Computed values

Tl2PdF3Br (space group Amm2) / AM05 / calculated band gap: 1.2 eV
SrPdH$_4$ (space group Immm), +3% [001]/[100] shear strain / vdW-DF2 / calculated band gap: 1.9 eV
Rb$_3$TeH (space group Pm$\bar{3}$m) / RS-DDH / calculated band gap: 4.1 eV
Ag2ZnIn (space group Fmmm) / hybrid DFT (HSE06) / calculated band gap: 0.0 eV